First-principles data

Within DFT-PBEsol, a (11-20)-oriented surface of Co3MoSi5 (P3m1, no. 156) (7.5 Å film) (remark: doubtful: the k-mesh, or the interpolation on it, may be too coarse) is found to have a work function Φ of 4.88 eV. A (1 0 0)-oriented surface of AsSr2 (I4/mmm, no. 139) (9.5 Å film) was studied in r2SCAN+D4, where its work function Φ equals 2.39 eV. A (1 1 0)-oriented surface of Au8Mg2Pd (C2/m, no. 12) (7.8 Å film) was studied in DFT-PBEsol, where its work function Φ equals 4.46 eV. A (1 1 0)-oriented surface of Al2FeMn (Fm-3m, no. 225) (4.1 Å film) was studied in rev-vdW-DF2+SOC, where its work function Φ equals 4.66 eV. A (1 0 0)-oriented surface of La2Ni2Zn (Immm, no. 71) (8.6 Å film) was studied in DFT-r2SCAN, where its work function Φ equals 2.86 eV. Within DFT-HSE06, a (1 0 0)-oriented surface of Co2MoNi (I-4m2, no. 119) (5.3 Å film) (remark: doubtful) is found to have a work function Φ of 4.25 eV. A (110) surface slab of NiSc (about 9 Å thick, with Pd for the outermost Ni) was studied in DFT-r2SCAN, where its work function Φ equals 3.72 eV. A (10-10)-oriented surface of AlCr2 (P-3m1, no. 164) (14.1 Å film) was studied in DFT-r2SCAN, where its work function Φ equals 3.90 eV. Within DFT-r2SCAN, a (11-20)-oriented surface of Cu2Nb (P6/mmm, no. 191) (10.6 Å film) is found to have a work function Φ of 4.78 eV.